DFT results

CdZnGeO₄ (space group #8); PBEsol; compression modulus: 152 GPa
PtAgO₂ (platinum silver oxide) (space group #10); PBEsol; compression modulus: 143 GPa
Fr₃KBr₃Cl (space group #38); PET-MAD-S 1.6+D3(BJ) (machine-learned potential) (remark: doubtful: it relaxed to a cell whose proportions differ from the given one's by over 8%); compression modulus: 12 GPa
HfTiV₁₀ intermetallic (space group #12); PBEsol; compression modulus: 170 GPa
MgPbP2 (space group I-42d); HSE06; compression modulus: 56 GPa
La₂Pd₆B (lanthanum palladium boride) (space group #166); PBEsol; compression modulus: 136 GPa
ZnPbSe2 (space group P4/mmm); MACE-MPA-0 (machine-learned potential); compression modulus: 54 GPa
Hg₂ZnS₃ (mercury zinc sulfide) (space group #36); SevenNet-l3i5 (machine-learned potential); compression modulus: 54 GPa
Sc₃Rh₂In₃ intermetallic (space group #189); PBEsol; compression modulus: 103 GPa
Cs4Cu2SbBi (space group Amm2); PBEsol; compression modulus: 13 GPa
LiCrSe₂ (lithium chromium selenide) (space group #166); SevenNet-l3i5 (machine-learned potential); compression modulus: 46 GPa
Bi₃SbS₂Se₄ (space group #6); r²SCAN+D3(BJ); compression modulus: 32 GPa
Co5Pd2 (space group C2/m); PET-OMat-S (machine-learned potential); compression modulus: 160 GPa
Ti₂V₁₀CrMo₃ intermetallic (space group #47); PET-OMat-S (machine-learned potential); compression modulus: 174 GPa
Co3PtNi3 (space group P63/m); PBEsol; compression modulus: 239 GPa
Mg₅Se₄Te (space group #119); PET-MAD-S 1.6 (machine-learned potential); compression modulus: 45 GPa